{"formula": "cubic Nd2Pd2O7", "sg": "#227", "xc": "DFT (r2SCAN)", "cell volume per atom [A^3/atom]": 13}
{"formula": "triclinic C11H9F2NO2", "sg": "#2", "xc": "r²SCAN+rVV10", "m*_DOS (electrons) [m_e]": 10, "conduction-band effective DOS at room temperature [cm^-3]": 8e+20, "ΔE to next CB [eV]": 0.02, "hole mass [m_e]": 4.5, "density of states effective mass of holes [m_e]": 5.4, "effective density of states in the valence band at room temperature [cm^-3]": 3.2e+20}